Simulation summary

Cu2ZnO3(100) surface (#59), 5.9 Å thick; PBEsol+DMFT; calculated energy gap 2.1 eV
Ga6Al2P4Sb3As (Cm); PET-OMat-S (machine-learned potential); volume 24 Å^3/atom